{"compound": "low-density amorphous InGaZnO4 (4.75 g/cm³)", "system": "In atom (neighbours O at 2.03, 2.08, 2.10, 2.27 and 2.34 Å; nearest metal Zn at 2.93 Å; 2.61 Å from the defect) at interstitial H (charge +1; as a hydroxyl; nearest metals In at 2.6 Å, In at 2.6 Å, In at 3.0 Å, Ga at 3.0 Å and Zn at 3.3 Å)", "method": "HSE06 ΔSCF on r2SCAN geometries", "remark": "not checked against measurements; a learned potential made the glass; without the cell's charged background, about 0.2 eV higher per unit of positive charge", "ΔE_B(In 3d) with respect to the pristine-film In average [eV]": 0.05}